Computed values

O vacancy in amorphous In–Ga–Zn–O with a cation ratio In:Ga:Zn of 1:3:2, structure 3, 168 atoms per cell; r2SCAN + transition-state theory (remark: a learned potential made the glass; not checked against measurements); activation energy of the defect's diffusivity at charge +2, 100 to 400 °C 1.33 eV; log10 of the Arrhenius prefactor of the diffusivity in cm²/s for charge +2 between 100 and 400 °C -2.1
O vacancy in amorphous In–Ga–O with a cation ratio In:Ga of 1:1, structure 7, 180 atoms per cell; HISS + transition-state theory with r2SCAN prefactors (remark: a learned potential made the glass; not checked against measurements; corrected for the glass's own relaxation); activation energy of the defect's diffusivity at charge +2, 100 to 400 °C 1.51 eV; log10 of the Arrhenius prefactor of the diffusivity in cm²/s for charge +2 between 100 and 400 °C -3.0
O vacancy in amorphous In–Ga–Zn–O with a cation ratio In:Ga:Zn of 2:1:3, structure 4, 162 atoms per cell; HISS + transition-state theory with r2SCAN prefactors (remark: a learned potential made the glass; not checked against measurements; corrected for the glass's own relaxation); activation energy of the defect's diffusivity at charge +2, 100 to 400 °C 1.86 eV; log10 of the Arrhenius prefactor of the diffusivity in cm²/s for charge +2 between 100 and 400 °C -1.4
interstitial hydrogen in amorphous indium zinc oxide (In:Zn = 2:1), structure 5, 168 atoms per cell; DD-PBE0 + transition-state theory with r2SCAN prefactors (remark: a learned potential made the glass; the activation energy is too high, to judge by measurements); activation energy of the defect's diffusivity at charge +1, 100 to 400 °C 1.35 eV; log10 of the Arrhenius prefactor of the diffusivity in cm²/s for charge +1 between 100 and 400 °C -1.1
O vacancy in amorphous In–Ga–O with a cation ratio In:Ga of 3:1, structure 6, 180 atoms per cell; DD-PBE0 + transition-state theory with r2SCAN prefactors (remark: a learned potential made the glass; not checked against measurements; corrected for the glass's own relaxation); activation energy of the defect's diffusivity at charge +2, 100 to 400 °C 1.29 eV; log10 of the Arrhenius prefactor of the diffusivity in cm²/s for charge +2 between 100 and 400 °C -0.7
hydrogen interstitial in low-density a-InGaZnO4 with a density of 5.53 g cm⁻³, structure 7, 168 atoms per cell; DD-PBE0 + transition-state theory with r2SCAN prefactors (remark: a learned potential made the glass; the activation energy is too high, to judge by measurements); activation energy of the defect's diffusivity at charge +1, 100 to 400 °C 1.19 eV; log10 of the Arrhenius prefactor of the diffusivity in cm²/s for charge +1 between 100 and 400 °C -1.3
interstitial H in amorphous In-Zn oxide (In:Zn = 5:1), 174-atom sample no. 6; r2SCAN + transition-state theory (remark: a learned potential made the glass; the activation energy is too high, to judge by measurements); activation energy of the defect's diffusivity at charge +1, 100 to 400 °C 1.30 eV; log10 of the Arrhenius prefactor of the diffusivity in cm²/s for charge +1 between 100 and 400 °C -1.0
an O vacancy in amorphous Ga-Zn oxide (Ga:Zn = 1:5), 150-atom sample no. 7; DD-PBE0 + transition-state theory with r2SCAN prefactors (remark: a learned potential made the glass; not checked against measurements; corrected for the glass's own relaxation); activation energy of the defect's diffusivity at charge +2, 100 to 400 °C 1.50 eV; log10 of the Arrhenius prefactor of the diffusivity in cm²/s for charge +2 between 100 and 400 °C -1.6
O vacancy in amorphous In–Zn–O with a cation ratio In:Zn of 1:5, structure 4, 150 atoms per cell; HSE06 (relaxed in HSE06) + transition-state theory with r2SCAN prefactors (remark: a learned potential made the glass; not checked against measurements; the highest saddle's energy is only estimated); activation energy of the defect's diffusivity at charge +2, 100 to 400 °C 1.21 eV; log10 of the Arrhenius prefactor of the diffusivity in cm²/s for charge +2 between 100 and 400 °C -0.9
an O vacancy in amorphous In-Ga-Zn oxide (In:Ga:Zn = 2:3:1), 174-atom sample no. 7; DD-PBE0 + transition-state theory with r2SCAN prefactors (remark: a learned potential made the glass; not checked against measurements; a lower path may be missing); activation energy of the defect's diffusivity at charge +2, 100 to 400 °C 1.77 eV; log10 of the Arrhenius prefactor of the diffusivity in cm²/s for charge +2 between 100 and 400 °C -0.7
interstitial hydrogen in amorphous indium zinc oxide (In:Zn = 1:3), structure 1, 153 atoms per cell; HSE06 + transition-state theory with r2SCAN prefactors (remark: a learned potential made the glass; the activation energy is too high, to judge by measurements); activation energy of the defect's diffusivity at charge +1, 100 to 400 °C 1.13 eV; log10 of the Arrhenius prefactor of the diffusivity in cm²/s for charge +1 between 100 and 400 °C -1.4
an O vacancy in amorphous In-Ga-Zn oxide (In:Ga:Zn = 5:1:6), 162-atom sample no. 4; HISS + transition-state theory with r2SCAN prefactors (remark: a learned potential made the glass; not checked against measurements); activation energy of the defect's diffusivity at charge +2, 100 to 400 °C 1.27 eV; log10 of the Arrhenius prefactor of the diffusivity in cm²/s for charge +2 between 100 and 400 °C -1.7
O vacancy in amorphous In–Ga–O with a cation ratio In:Ga of 1:5, structure 5, 180 atoms per cell; r2SCAN + transition-state theory (remark: a learned potential made the glass; not checked against measurements); activation energy of the defect's diffusivity at charge +2, 100 to 400 °C 1.37 eV; log10 of the Arrhenius prefactor of the diffusivity in cm²/s for charge +2 between 100 and 400 °C -1.5
O vacancy in amorphous In–Ga–O with a cation ratio In:Ga of 2:1, structure 7, 180 atoms per cell; DD-PBE0 + transition-state theory with r2SCAN prefactors (remark: a learned potential made the glass; not checked against measurements; corrected for the glass's own relaxation); activation energy of the defect's diffusivity at charge +2, 100 to 400 °C 1.39 eV; log10 of the Arrhenius prefactor of the diffusivity in cm²/s for charge +2 between 100 and 400 °C -0.6
O vacancy in amorphous In–Ga–Zn–O with a cation ratio In:Ga:Zn of 10:1:1, structure 6, 177 atoms per cell; DD-PBE0 + transition-state theory with r2SCAN prefactors (remark: a learned potential made the glass; not checked against measurements; corrected for the glass's own relaxation); activation energy of the defect's diffusivity at charge +2, 100 to 400 °C 1.05 eV; log10 of the Arrhenius prefactor of the diffusivity in cm²/s for charge +2 between 100 and 400 °C -0.6
amorphous indium gallium zinc oxide (In:Ga:Zn = 3:2:1 in atomic ratio) with interstitial hydrogen, structure 2, 174 atoms per cell; HSE06 + transition-state theory with r2SCAN prefactors (remark: a learned potential made the glass; the activation energy is too high, to judge by measurements); activation energy of the defect's diffusivity at charge +1, 100 to 400 °C 1.01 eV; log10 of the Arrhenius prefactor of the diffusivity in cm²/s for charge +1 between 100 and 400 °C -1.8